* initial TS of water-driven Si–N bond breaking in SiF3–NHSiH3 (silicon nitride cluster model) in aqueous solution, 2 further explicit waters, in pure water, associative path; at this point: Si-O forms: ωB97M-V/SMD//B3LYP-D4 Wiberg bond order between the central Si and the leaving N 0.84, IAO charge on the central Si atom 2.07 e, IAO-derived partial atomic charge on the N being displaced -1.21 e, WBI of the forming Si–O bond 0.04
* fifth transition state in the aqueous cleavage of the Si-N bond of SiF3-N(SiH3)2 (a cluster model of silicon nitride) by water, 2 further explicit waters, in pure water, associative path; at this point: Si-N breaks: ωB97M-V/SMD//B3LYP-D4 Wiberg bond order between the central Si and the leaving N 0.25, IAO charge on the central Si atom 2.03 e, IAO-derived partial atomic charge on the N being displaced -1.13 e